Calculations on an O atom (bonded to 2 In and 1 Ga; 2.89 Å from the defect) at interstitial H (charge -1; as H on metal; nearest metals Zn at 1.6 Å, Zn at 1.7 Å, Ga at 2.7 Å, Zn at 3.1 Å and In at 3.1 Å) in amorphous InGaZnO4 of low density (5.24 g/cm³) with LAK on r²SCAN geometries (remark: such values missed their lab check; a learned potential made the glass; usually not the lowest form at this charge) yield a quadrupole coupling C_Q of ¹⁷O of 5.19 MHz.

With r2SCAN meta-GGA, we obtain for an O atom (bonded to 3 In; 3.15 Å from the defect) at an O vacancy holding two H (charge +2; as one H on metal and a hydroxyl; the missing O was bonded to 4 In; nearest metals In at 2.0 Å, In at 2.3 Å, In at 2.4 Å, In at 3.0 Å and In at 3.7 Å) in amorphous In2O3 (remark: such values missed their lab check; a learned potential made the glass) a quadrupole coupling C_Q of ¹⁷O of 4.37 MHz and a field-gradient asymmetry η of 0.48.